First-principles data

At the r2SCAN level, C at the Cu(111)/Mo(110) coincidence interface (one solute atom per 1.11 nm², matched at 10:8 surface cells, rotated by 5.3°, Mo strained by 0.3% and -1.7%) (remark: not checked against measurements; an idealized interface, with no sites tried inside the Mo; the conductor would break within itself first) shows a free-surface segregation energy from an interstitial site in bulk Cu (negative if bound) (solute on the Mo fracture surface) of -2.76 eV.